DFT results

Compound & Space group & Method & Remark & Result \\
\hline
Sc$_2$NiSi$_2$ (scandium nickel silicide) & C2/m & r2SCAN meta-GGA & - & V/N 16.1 A^3/atom \\
Sr$_2$Ru$_2$Ga$_2$C (strontium ruthenium gallium carbide) & C2/m & r2SCAN meta-GGA & - & ε$_1$ at 633 nm 1.5; optical dielectric constant (imaginary part, 633 nm) 13 \\
CsAgScTe$_3$ (cesium silver scandium telluride) & P2$_1$/m & r2SCAN+rVV10 & - & partial DOS of Ag 4d states at E$_F$ per eV and Ag atom 0.12; partial DOS of Sc 3d states at E$_F$ per eV and Sc atom 0.12; partial DOS of Te 5s states at E$_F$ per eV and Te atom 0.005; partial DOS of Te 5p states at E$_F$ per eV and Te atom 0.47 \\
Sc$_2$MgPd intermetallic & P4/mmm & r2SCAN meta-GGA & metallic, and in good metals electrons carry most of the heat & ratio of bulk modulus to shear modulus 2.06; longitudinal wave velocity 5.05 km/s; transverse sound velocity 2.74 km/s; Debye sound velocity v$_D$ 3.06 km/s; Θ$_D$ 333 K; minimum phonon thermal conductivity 0.78 W/(m K) \\
CaIn2SnO6 & R3 & r2SCAN meta-GGA & - & m$_e$* (DOS) 0.27 m_e; N$_C$ (300 K) 3.5e+18 cm^-3; spacing of the two lowest CBs 4.28 eV; hole effective mass m$_h$* 6.1 m_e; hole density-of-states effective mass 16 m_e; effective valence band density of states (300 K) 1.6e+21 cm^-3 \\
Rb$_4$AcNp$_3$O$_{12}$ (rubidium actinium neptunium oxide) & Im-3m & r2SCAN meta-GGA & - & distance to the convex hull 36 meV atom⁻¹; cohesive energy 5.62 eV/atom; density 7.20 g/cm^3; ΔH$_f$ (incl. SOC) -2.969 eV/atom \\
Hf$_5$C$_4$O & C2/m & r2SCAN meta-GGA & - & elastic stiffness C11 469 GPa; elastic stiffness C12 122 GPa; elastic stiffness C13 121 GPa; elastic stiffness C22 498 GPa; elastic stiffness C23 110 GPa; elastic stiffness C33 484 GPa \\
Sc$_2$Pd$_4$ZnSn intermetallic & R-3m & r2SCAN meta-GGA & - & C$_{abs}$/V of a small sphere in water (400–700 nm) 22 μm²/μm³; C$_{abs}$/V of a small sphere in water (700–1350 nm) 5.5 μm²/μm³ \\